RPBE//rev-vdW-DF2 run on NO adsorbed on Mo(110) precovered with 1.1 PhMe per nm², 1.75 nm² cell (remark: the same calculation in rev-vdW-DF2 missed its lab check on clean surfaces; the clean surface's cell may differ in width) finished: ΔE_ads relative to the clean surface (positive = weaker adsorption) = 0.00 eV
optB88-vdW//rev-vdW-DF2 run on SiCl4 on the Si-terminated CoSi2(111) surface bearing 1.3 N,N′-diisopropylacetamidinate ligands per nm², 1.49 nm² cell, iPr-amd: N,N'-diisopropylacetamidinate (remark: the same calculation in rev-vdW-DF2 missed its lab check on clean surfaces; the clean surface's cell may differ in width) finished: ΔE_ads relative to the clean surface (positive = weaker adsorption) = -0.13 eV
r2SCAN+rVV10//rev-vdW-DF2 run on CH2CH2I on Ir(111) in the presence of preadsorbed acac (3.1 ligands/nm²), 1.61 nm² cell, acac: acetylacetonate (remark: the same calculation in rev-vdW-DF2 missed its lab check on clean surfaces; the layer rearranges into a higher form than its reference, and a lower one may exist; an adsorbed state may be short-lived; the layer has a lower arrangement that the search missed; the search may have missed a lower arrangement of the layer; the clean surface's cell may differ in width) finished: ΔE_ads relative to the clean surface (positive = weaker adsorption) = 0.77 eV
rev-vdW-DF2 run on atomic H adsorbed on Al-terminated RuAl(100) precovered with 2.5 (EtCp) per nm², 1.61 nm² surface supercell (remark: this method missed its lab check on clean surfaces; the layer rearranges into a higher form than its reference, and a lower one may exist; the search may have missed a lower arrangement of the layer; the clean surface was searched harder than the layer; the clean surface's cell may differ in width) finished: ΔE_ads relative to the clean surface (positive = weaker adsorption) = 0.29 eV
optB88-vdW//rev-vdW-DF2 run on SiHCl2 adsorbate on tetragonal WSi2(112) (Si termination) precovered with CH3 at 4.8 nm⁻², 1.24 nm² surface supercell (remark: the same calculation in rev-vdW-DF2 missed its lab check on clean surfaces; the surface itself rearranges; the layer rearranges into a higher form than its reference, and a lower one may exist; an adsorbed state may be short-lived) finished: ΔE_ads relative to the clean surface (positive = weaker adsorption) = 0.80 eV
r2SCAN+rVV10//rev-vdW-DF2 run on MoOCl4 adsorbed on Si-terminated tetragonal MoSi2(112) precovered with 5.6 I per nm², 1.24 nm² cell (remark: the same calculation in rev-vdW-DF2 missed its lab check on clean surfaces; the surface itself rearranges; the layer rearranges into a higher form than its reference, and a lower one may exist; it may split as it lands; the search may have missed a lower arrangement of the layer; it binds differently on the clean surface) finished: ΔE_ads relative to the clean surface (positive = weaker adsorption) = 1.34 eV
optB88-vdW//rev-vdW-DF2 run on HCOOH adsorbed on Ru(0001) precovered with 1.3 dmbd per nm², 1.59 nm² cell, dmbd: 2,3-dimethylbutadiene (remark: the same calculation in rev-vdW-DF2 missed its lab check on clean surfaces; the clean surface's cell may differ in width) finished: ΔE_ads relative to the clean surface (positive = weaker adsorption) = 0.08 eV
RPBE//rev-vdW-DF2 run on HCOOH(ads) on Rh(211) with an initial EtCp coverage of 1.7 per nm², 1.78 nm² surface supercell (remark: the same calculation in rev-vdW-DF2 missed its lab check on clean surfaces; the clean surface's cell may differ in width) finished: ΔE_ads relative to the clean surface (positive = weaker adsorption) = 0.13 eV
optB88-vdW//rev-vdW-DF2 run on SiH2Cl2 adsorbed on Ru/Si-terminated CsCl-type RuSi(110) precovered with 6.2 CO per nm², 0.97 nm² surface supercell (remark: the same calculation in rev-vdW-DF2 missed its lab check on clean surfaces; an adsorbed state may be short-lived; it may split as it lands) finished: ΔE_ads relative to the clean surface (positive = weaker adsorption) = 0.52 eV
optB88-vdW//rev-vdW-DF2 run on SiCl4 on Ni/Si-terminated NiSi(111) with 1.3 iPr-amd nm⁻² preadsorbed, 1.54 nm² cell, iPr-amd: N,N'-diisopropylacetamidinate (remark: the same calculation in rev-vdW-DF2 missed its lab check on clean surfaces; the clean surface's cell may differ in width) finished: ΔE_ads relative to the clean surface (positive = weaker adsorption) = -0.13 eV
optB88-vdW//rev-vdW-DF2 run on RhCl(CO)2 adsorbed on Si-terminated MnP-type RhSi(011) (axes b < a < c) precovered with 7.6 I per nm², 1.58 nm² cell (remark: the same calculation in rev-vdW-DF2 missed its lab check on clean surfaces; it may split as it lands; it binds differently on the clean surface) finished: ΔE_ads relative to the clean surface (positive = weaker adsorption) = 2.02 eV
rev-vdW-DF2 run on Cu(dmap)2 adsorbed on Al-terminated θ-CuAl2(001) precovered with 2.7 CH3CH(CH2)CH3 per nm², 1.83 nm² cell, dmap: 1-dimethylamino-2-propoxide (remark: this method missed its lab check on clean surfaces; the surface itself rearranges; the layer rearranges into a higher form than its reference, and a lower one may exist; a bond is so stretched that an adsorbate may be little more than its pieces; the search may have missed a lower arrangement of the layer; the clean surface was searched harder than the layer; it binds differently on the clean surface) finished: ΔE_ads relative to the clean surface (positive = weaker adsorption) = 0.77 eV
r2SCAN+rVV10//rev-vdW-DF2 run on Si2H6 adsorbed on F-precovered (17.7 nm⁻²) Si-terminated Mo3Si(110), 1.35 nm² surface supercell (remark: the same calculation in rev-vdW-DF2 missed its lab check on clean surfaces; the surface itself rearranges; it may split as it lands; an adsorbate has partly split; it binds differently on the clean surface) finished: ΔE_ads relative to the clean surface (positive = weaker adsorption) = 1.59 eV
rev-vdW-DF2 run on TaF5 adsorbed on Si-terminated TaSi2(10-12) precovered with 6.5 CH3 per nm², 1.53 nm² cell (remark: this method missed its lab check on clean surfaces; the surface itself rearranges; it binds differently on the clean surface) finished: ΔE_ads relative to the clean surface (positive = weaker adsorption) = 0.28 eV
rev-vdW-DF2 run on NbI5 adsorbed on the Si-terminated NbSi2(10-12) surface precovered with 13.7 Si atoms/nm², 1.53 nm² surface supercell (remark: this method missed its lab check on clean surfaces; the surface itself rearranges; an adsorbed state may be short-lived; it may split as it lands; the layer has a lower arrangement that the search missed) finished: ΔE_ads relative to the clean surface (positive = weaker adsorption) = 0.84 eV
r2SCAN+rVV10//rev-vdW-DF2 run on AlH(CH3)2 adsorbed on the Cl-precovered (6.6 nm⁻²), Al/Co-terminated CoAl(110) surface, 0.91 nm² surface supercell (remark: the same calculation in rev-vdW-DF2 missed its lab check on clean surfaces; an adsorbed state may be short-lived; it may split as it lands; the slab's lower magnetic state isn't used) finished: ΔE_ads relative to the clean surface (positive = weaker adsorption) = 0.60 eV